[PBEsol] GaZr₂N [Cm]: volume = 15.8 Å³ per atom
[r2SCAN] NbLaPb₂O₆ [I4/m]: mean electron mass = 0.35 electron masses